Calculated properties

formula & space group & system & functional & remark & result & measured \\
\hline
ordered CsO$_4$I$_{0.5}$Br$_{0.5}$ & No. 119 & under biaxial strain of +0.5% in the (001) plane & GGA-PBEsol & - & lowest optical phonon at the zone centre (negative if imaginary) -37.38 cm⁻¹; mean electronic relative permittivity 2.596; long-wavelength refractive index (mean over directions) 1.611; birefringence (extraordinary less ordinary index) -0.010 & - \\
TaTiMo$_3$ & No. 107 & - & HSE06 & - & calculated band gap 0.00 eV & - \\
Nb4TiMo3 & P4/mmm & - & r²SCAN & - & resistivity from phonons at 300 K (in the basal plane) 26.43 μΩ cm; resistivity from phonons at 300 K (along c) 48.51 μΩ cm; electron-phonon coupling constant λ 1.185; electrons' mean free path at 300 K 2.984 nm & - \\
Li$_3$NbSeTe$_3$ & No. 160 & - & PET-OMat-S (machine-learned potential) & - & lowest optical phonon at the zone centre (negative if imaginary) -94.07 cm⁻¹ & - \\
Sr3SSe2 & Immm & - & evGW0@r2SCAN & - & calculated band gap 3.83 eV & - \\
Ti2NbSi2 & P4/mbm & -1.5% uniaxial strain along [110] & HSE12s+SOC & - & calculated band gap 0.00 eV & - \\
ZrCu$_2$Ni$_2$Ga & No. 44 & under biaxial strain of -1% in the (001) plane & r2SCAN+SOC & - & calculated band gap 0.00 eV & - \\
LaRh$_2$Si$_2$N & No. 139 & under biaxial strain of +3% in the (100) plane & PET-OMAD-S (machine-learned potential) & - & energy relative to the unstrained cell 21.15 meV/atom; mean in-plane stress, positive in tension 7.112 GPa & - \\
Hf6N2O & P-31m & - & SevenNet-0 (machine-learned potential) & - & bulk modulus 182 GPa & - \\
MgCN2 & R-3m & -1% biaxial strain in the (11-20) plane & GGA-PBEsol & without LO-TO splitting & top optical phonon 2166 cm-1 & - \\
pyrite-type PbO$_2$ & - & - & GGA-PBEsol & - & longitudinal speed of sound in a polycrystal 4.743 km/s; transverse speed of sound in a polycrystal 2.410 km/s; elastic Debye temperature 342.3 K & - \\
LiAgCu & No. 44 & - & HSE06 & - & volume 14.7 Å³/atom & - \\
TaAg & No. 12 & - & vdW-DF-cx & - & volume 17.0 Å³/atom & - \\
SbSI & No. 156 & - & LDA & - & calculated band gap 1.51 eV & SbSI (phase not stated): optical gap 1.92 eV (optical absorption) \\
alpha-LiIO$_3$ & - & (0001) plane strained biaxially by +1.6%, remaining dimensions unchanged & SCAN+rVV10 & doubtful: the cell isn't fully relaxed & energy relative to the unstrained cell 3.392 meV/atom; mean in-plane stress, positive in tension 2.108 GPa & - \\
ordered CsKS$_{0.5}$Se$_{0.5}$ & No. 160 & - & PET-OMAD-S (machine-learned potential) & - & volume 40.6 Å³/atom & - \\
BaRhSi$_2$ & No. 166 & - & LDA & - & energy of formation -0.70 eV/atom & - \\
SrPd$_4$Ag & No. 216 & - & revTPSS & - & density of states within about 0.2 eV of the Fermi level 0.651 states/eV per atom & - \\
Co$_2$MnSb & No. 225 & in the Co$_2$MnGa lattice & PET-OMat-S (machine-learned potential) & - & lowest optical phonon at the zone centre (negative if imaginary) 248.3 cm⁻¹ & - \\
HfTiCoNi & No. 38 & - & r²SCAN & - & lowest optical phonon at the zone centre (negative if imaginary) 105.6 cm⁻¹ & - \\
ordered Cd$_{0.25}$Zn$_{0.75}$Se$_{0.75}$Te$_{0.25}$ & No. 25 & - & LDA & - & hole mass (harmonic mean over directions) 0.174 m_e; shear modulus (Hill average) 25.22 GPa; Young's modulus (Hill average) 66.74 GPa; Poisson's ratio (Hill average) 0.323; longitudinal speed of sound in a polycrystal 4.115 km/s & - \\
TiCoNiAl & No. 47 & - & PBEsol+SOC & - & density of states within about 0.2 eV of the Fermi level 0.789 states/eV per atom & - \\
ordered ZnS$_{0.5}$Te$_{0.5}$ & No. 115 & - & PET-OMat-S (machine-learned potential) & - & volume 24.7 Å³/atom & - \\
Si$_4$C$_3$Ge & No. 215 & - & MS2 & - & density of states within about 0.2 eV of the Fermi level 0.129 states/eV per atom & - \\